{"compound": "triclinic C₂O₄RbS₂Sc", "space_group": "P1̄", "method": "PBEsol", "bulk modulus B [GPa]": 26}
{"compound": "monoclinic Cd₃MgSSeTe₂", "space_group": "Pm", "method": "r2SCAN", "hole effective mass (harmonic mean over directions) [m_e]": 0.334, "highest Γ-point phonon frequency of the simulation cell [cm-1]": 331.9, "MgCd₃SeTe₃–MgCd₃SeS₃ mixing energy (Amm2 endmembers as reference) [meV atom⁻¹]": 29.32}
{"compound": "tetragonal CLa₂SnSr", "space_group": "P4/mmm", "method": "PET-OMAD-S (machine-learned potential)", "highest Γ-point phonon frequency of the simulation cell [cm-1]": 401.9}
{"compound": "trigonal Ag₂FrRbTe₂", "space_group": "P3̄m1", "system": "pressure: 1.5 GPa", "method": "PBEsol", "lowest optical phonon frequency at Γ (imaginary shown as negative) [cm-1]": 40.55}
{"compound": "Li2O", "space_group": "P42/mnm", "system": "+1.5% uniaxial strain along [100]", "lab value": "unstrained Li2O (antifluorite (C1), Fm-3m): refractive index 1.644 (at 589 nm)", "method": "HSE06+BSE", "lowest direct exciton binding energy [eV]": 0.712, "photon energy of the first optically allowed exciton resonance [eV]": 4.498, "BSE refractive index at 589 nm": 1.887}
{"compound": "chalcopyrite ZnGeP2", "space_group": "I-42d", "system": "+2.4% biaxial strain in the (001) plane", "lab value": "unstrained ZnGeP2 (chalcopyrite, I-42d): smallest direct gap 2.37 eV (300 K, A transition, pseudodirect material)", "method": "GW (G0W0 from r2SCAN)", "calculated Eg^dir [eV]": 1.727}
{"compound": "Ag5Al", "space_group": "P4/mmm", "method": "AM05", "electronic density of states near the Fermi level (within about 0.2 eV) [states/eV per atom]": 0.285}
{"compound": "hexagonal AlBa₂SiZn₂", "space_group": "P6̄m2", "method": "HSE06", "calculated Eg [eV]": 0.00}